Simulation summary

crystal & space group & case & functional & remark & result \\
\hline
amorphous SiO2 surface with an OH density of 4.1 nm⁻² & - & bis(acetylacetonato)dicarbonylruthenium adsorbed on a full inhibitor layer of (dimethylamino)trimethylsilane (bound by SiMe3(NMe2) + H* → SiC3H9* + C2H7N; 2.8 per nm²), less one molecule per cell,, supercell area of 1.45 nm² & HSE06-D3(BJ)//r²SCAN+rVV10 & not checked against measurements; crowded by its periodic images; one patch of a glass that a learned potential made; the slab has a lower form & energy of molecular adsorption, with negative values meaning bound -0.78 eV \\
electron-induced loss of a singly charged oxygen cation from gas-phase SO2Br2 leaving neutral SOBr2 and 2 free electrons & - & - & r²SCAN-D4//ωB97X-D3(BJ) & not checked against measurements & thermochemical threshold Eth(0 K) 17.72 eV \\
β-Si3N4 & P63/m & interstitial Ta, charge -2, spin 1/2, about C1 symmetry, nucleus: Si with 4 N at 1.73 to 1.76 Å, 3.51 Å from the atom with the most spin & DD-PBE0 on HSE06 geometries & a lower, rearranged state exists; the isotropic part lacks core polarization & A_iso(²⁹Si) -9.10 MHz; b(²⁹Si) (A∥ = a + 2b) -0.30 MHz \\
amorphous phase of In-Ga-Zn-O with 3:1:1 cation stoichiometry & - & O atom (bonded to 3 In and 1 Ga at 1.86 to 2.60 Å), defect-free, melt-quenched sample 3 & HSE06 on r²SCAN geometries & such values missed their lab check; a learned potential made the glass & nuclear quadrupole coupling constant C_Q of ¹⁷O -3.90 MHz \\
electron-induced loss of a singly charged hydrogen cation from gas-phase GeH2(PH3) leaving neutral GeH(PH3) and 2 free electrons & - & - & PBE0-D3(BJ)//ωB97X-D3(BJ) & not checked against measurements & thermochemical threshold Eth(0 K) 16.44 eV \\
Pb segregated at the Σ9 (221)[1-10] symmetric tilt grain boundary in fcc Au & - & A = 0.77 nm² per solute & RPBE & only its sign in r2SCAN was checked against measurements & solute-induced change in the work of separation per solute atom in the Rice-Wang model, lowest-energy site on either fracture surface (negative = embrittling) -0.72 eV \\
gaseous Ru(PhEt)(cod) & - & name: (1,5-cyclooctadiene)(ethylbenzene)ruthenium & ωB97M-V//ωB97X-D3(BJ) & - & change in cation energy upon geometry optimization from the neutral structure -0.70 eV \\
a-InZnO (In:Zn = 2:1) & - & O atom (bonded to 3 In and 1 Zn; 3.23 Å from the defect) at interstitial H (charge +1; as a hydroxyl; nearest metals Zn at 2.3 Å, In at 2.6 Å, In at 2.6 Å, Zn at 2.6 Å and In at 2.9 Å) & HSE06 on r²SCAN geometries & such values missed their lab check; a learned potential made the glass & nuclear quadrupole coupling constant C_Q of ¹⁷O -1.49 MHz \\
Sc-substituted AlN in the layered hexagonal phase, kept flat, with Sc at 33.3% cation-site occupancy & - & εxx = εyy = +2% referred to the wurtzite phase's (0001) plane, one SQS realization, Al32Sc16N48 & r²SCAN+rVV10 & not checked against measurements & a-axis lattice parameter 3.327 Å; lattice parameter c 4.396 Å \\
gaseous GeCl3(Me-amd)⁺ & - & doublet, cation of: trichloro(N,N'-dimethylacetamidinato)germane & ωB97X-D3(BJ) & - & shortest centre–ligand Ge–Cl bond distance 2.093 Å; longest center-to-ligand Ge–Cl distance 2.108 Å; shortest centre–ligand Ge–N bond distance 1.961 Å; longest center-to-ligand Ge–N distance 2.577 Å; narrowest Cl–Ge–Cl angle 107 °; largest ∠Cl–Ge–Cl 118 ° \\
clean (110) surface of NiAl & - & Cl atom (in Cl4W; bonded to W, and to Al of the surface; one of 4 alike) of reacted WCl6 (split into Cl4W (on Al and Ni) and 2 × Cl (on Al and Ni)), coverage 1.08 × 10¹⁴ cm⁻² & PBEsol ΔSCF on r²SCAN+rVV10 geometries & not checked against measurements; other products may be lower & ΔEB(Cl 2p3/2) relative to W-bonded Cl in WCl6 gas with the surface's pre-adsorption work function added -1.95 eV \\
amorphous phase of In-Ga-Zn-O with 1:1:2 cation stoichiometry & - & O atom (bonded to 1 Ga and 2 Zn; 3.27 Å from the defect) at interstitial H (charge +1; as a hydroxyl; nearest metals Ga at 2.4 Å, Ga at 2.6 Å, In at 2.8 Å, Zn at 3.1 Å and In at 3.3 Å) & DFT (r2SCAN) & not checked against measurements; a learned potential made the glass; without the cell's charged background, about 0.2 eV higher per unit of positive charge; with the core hole its sign may differ & O 1s binding energy shift without final-state effects, relative to the O average in the defect-free film -0.20 eV; ΔEB(O 1s, initial state) with respect to the same site in the defect-free cell 0.08 eV \\
second intermediate in the aqueous cleavage of the Y-O bond of YF2(H2O)-OY(OH)2(H2O) (a cluster model of Y2O3) by F⁻ & - & 3 further explicit waters, etchant at 1 mol/L, a path on which the metal first binds the new group; at this point: with the bond whole and a new group other than water on the metal & ωB97M-V/SMD//B3LYP-D4 & - & Y(central)–O(leaving) Wiberg index 0.21; IAO partial charge of the central Y 1.50 e; leaving O atom charge (IAO) -0.68 e \\
clean Ir(111) surface & - & surface Ir atom (bonded to 9 Ir, and to Mo of the adsorbate; 0.1 Å above the adsorbate-free surface's top heavy atom) beside reacted MoOCl4 (split into Cl3MoO (on Ir) and Cl (on Ir)), coverage 0.98 × 10¹⁴ cm⁻² & r²SCAN on r²SCAN+rVV10 geometries & other products may be lower & ground-state partial charge on Ir from Bader analysis -0.25 e; net Bader charge of the core-ionized iridium atom, core-hole charge included -0.39 e \\
wurtzite AlN with Ga on 16.7% of the cation sites and Y on 16.7% of the cation sites & - & stress-free, one quasi-random Al32Ga8Y8N48 cell & hybrid DFT (HSE06) & - & static dielectric constant perpendicular to c at fixed strain 9.32; static dielectric constant along c at fixed strain 11.38 \\
the gas-phase dissociative electron attachment e⁻ + SiH2(OMe) → SiH(OMe)⁻ + H & - & - & CCSD(T)//ωB97X-D3(BJ) & not checked against measurements & thermochemical threshold Eth(0 K) 1.93 eV \\
amorphous phase of In-Ga-Zn-O with 1:2:1 cation stoichiometry & - & O atom (bonded to 1 In, 1 Ga and 2 Zn; 3.16 Å from the defect) at an O vacancy (charge 0; the missing O was bonded to 1 In, 2 Ga and 1 Zn; nearest metals Ga at 1.6 Å, In at 1.6 Å, Zn at 1.9 Å, Ga at 3.2 Å and Ga at 3.2 Å) & DFT (r2SCAN) & such values missed their lab check; a learned potential made the glass; includes a lasting rearrangement of the glass & nuclear quadrupole coupling constant C_Q of ¹⁷O 2.13 MHz; EFG tensor asymmetry 0.49 \\
bare Cu(110) & - & tetrakis(dimethylamido)hafnium adsorbed on a full inhibitor layer of butanethiol (bound by BuSH → C4H9S* + ½ H2; 5.6 per nm²), 1.08 nm² cell & optB88-vdW//r²SCAN+rVV10 & not checked against measurements & energy of molecular adsorption, with negative values meaning bound -0.78 eV \\
gas-phase ion-pair formation e⁻ + InCl2(dmp) → InCl(dmp)⁺ + Cl⁻ + e⁻ & - & dmp: 3-dimethylaminopropyl & PBE0-D3(BJ)//ωB97X-D3(BJ) & not checked against measurements & thermochemical threshold Eth(0 K) 6.47 eV \\
atomic F adsorbed on Mo(110), with half a layer of O in threefold hollows (2×1) & - & coverage of 0.89 × 10¹⁴ cm⁻² & rev-vdW-DF2 & not checked against measurements & adsorbate binding energy Eb (more negative = stronger binding) -4.92 eV; adsorption energy relative to ½ F2 -3.74 eV \\
amorphous phase of In-Ga-Zn-O with 2:1:1 cation stoichiometry & - & 36 In atoms, defect-free, melt-quenched sample 3 & DFT (r2SCAN) & not checked against measurements; a learned potential made the glass & site-averaged In 1s binding energy shift ΔEB neglecting final-state effects for the 15 atoms with a first coordination shell of 5 O, relative to the overall In average 0.12 eV; site-averaged In 1s binding energy shift ΔEB neglecting final-state effects for the 20 atoms with a first coordination shell of 6 O, relative to the overall In average -0.09 eV \\
titanium on the Al sublattice at the Σ5 (310)[001] symmetric tilt grain boundary in L1₂-ordered Al3Sc & - & solute coverage of 1.89 nm⁻² & DFT (PBEsol) & the functionals differ on the solute's moment & local magnetic moment on the Ti solute 0.00 μB \\
gas-phase dissociative electron attachment e⁻ + AlH2(OMe) → AlH2⁻ + OCH3 & - & - & CCSD(T)//ωB97X-D3(BJ) & not checked against measurements & thermochemical threshold Eth(0 K) 3.90 eV \\
hydrolysis of the Si-H bond of Si(SiH3)(SnH3)(OH)-H (SiGeSn cluster model) in water & - & extra explicit H2O: 3, medium: pure water, mechanism: direct with no adduct & PBE0-D3(BJ)/SMD//B3LYP-D4 & this method missed its lab check & reactant-complex free energy at 25 °C, referenced to the free reactants 8.3 kJ/mol; ΔG‡ vs. separated reactants (Si–O formation, Si–H cleavage, 3 H transfers, 25 °C) 101.3 kJ/mol; product-complex free energy at 25 °C, referenced to the free reactants -57.0 kJ/mol \\
monoclinic zirconium(IV) oxide & - & Cl_O, charge state +1, at the O site coordinated by 3 Zr at 2.05–2.16 Å & DFT (r2SCAN) & - & q_Bader(Zr) averaged over 2 atoms 2.4 Å from the defect center 2.59 e; QTAIM charge of a single Zr atom 2.6 Å away from the defect centre 2.63 e; QTAIM charge of a single O atom 2.6 Å away from the defect centre -1.29 e; q_Bader(O) for one atom 2.7 Å from the defect center (lower of 2 distinct values at this distance) -1.36 e; Bader charge of one O atom 2.7 Å from the defect center (higher value of the 2 types at that distance) -1.30 e; q_Bader(O) averaged over 2 atoms 2.8 Å from the defect center -1.33 e \\
4H-carborundum & P63mc & Ga_Si, ground-state structure at each charge state q & DD-r²SCAN & not checked against measurements & relaxation volume in charge state -1 with the Fermi level at the valence band maximum 4.5 Å^3; V_rel (q = -1, EF = CBM) 4.0 Å^3; dE_f/dε_∥ ((001) biaxial strain, tension positive, charge state -1, EF = E_VBM) -87 meV/%; rate of change of formation energy with axial tensile strain, stress applied along [100] only, charge -1, electron chemical potential at the valence band maximum -35 meV/% \\
gas-phase dissociative ionization e⁻ + SiMeBr → SiBr⁺ + CH3 + 2 e⁻ & - & - & ωB97M-V//ωB97X-D3(BJ) & not checked against measurements & thermochemical threshold Eth(0 K) 10.27 eV \\
aminated m-HfO2(001) with 3.8 bridging NH2/nm² and 3.8 bridging OH/nm² & - & C atom (bonded to 2 O and C, and to N of the surface) of intact adsorbed acetic acid, coverage 0.95 × 10¹⁴ cm⁻² & r²SCAN ΔSCF on r²SCAN+rVV10 geometries & its lab check passed, but had no case like this; the surface is metastable, as it has a lower form; at best metastable, as a reacted form is lower; a bond of the surface opens & C 1s XPS peak position on a binding-energy scale zeroed at the adsorbate-free surface's vacuum level and calibrated with one measured line 293.59 eV \\
the gas-phase ion-pair formation e⁻ + GeMe2(NMe2) → GeMe2⁺ + NMe2⁻ + e⁻ & - & - & r²SCAN-D4//ωB97X-D3(BJ) & not checked against measurements & thermochemical threshold Eth(0 K) 9.36 eV \\
amorphous phase of In-Ga-Zn-O with 4:2:3 cation stoichiometry & - & O atom (bonded to 2 In and 1 Zn; 3.22 Å from the defect) at an O vacancy (charge 0; the missing O was bonded to 1 In, 1 Ga and 1 Zn; nearest metals In at 1.4 Å, Zn at 1.9 Å, Zn at 2.7 Å, Ga at 3.1 Å and In at 3.4 Å) & DFT (r2SCAN) & not checked against measurements; a learned potential made the glass; with the core hole its sign may differ & O 1s binding energy shift without final-state effects, relative to the O average in the defect-free film -0.61 eV; ΔEB(O 1s, initial state) with respect to the same site in the defect-free cell -0.43 eV \\
gaseous MnI(CO)5 & - & name: pentacarbonyliodomanganese & binary-encounter-Bethe (BEB) theory on Hartree-Fock orbitals with an ωB97M-V threshold & not checked against measurements; its ionization threshold is unsure; Hartree-Fock's electronic state may differ from DFT's & Maxwellian EII rate coefficient at kT_e = 2 eV 9.9e-16 m³/s; Maxwellian EII rate coefficient at kT_e = 3 eV 5.8e-15 m³/s; Maxwellian EII rate coefficient at kT_e = 5 eV 3e-14 m³/s; Maxwellian EII rate coefficient at kT_e = 10 eV 1.4e-13 m³/s \\
amorphous InGaZnO4 & - & interstitial H (charge 0; as H on metal; nearest metals Zn at 1.9 Å, In at 2.7 Å, Ga at 2.9 Å, Ga at 3.2 Å and In at 3.2 Å) & HSE06 on r²SCAN geometries & not checked against measurements; a learned potential made the glass; the structure isn't a minimum in HSE06; this form is never the stable one in HSE06 & In, Ga and H hyperfine-induced ESR width (SD of the full spectrum about its centre) 22.0 mT; second-moment width √M2 of the full In, Ga and H ESR hyperfine envelope omitting the nucleus with the largest share of M2 7.7 mT; participation ratio P of the spin distribution (~170-atom cell, whole cell = 1) 0.022 \\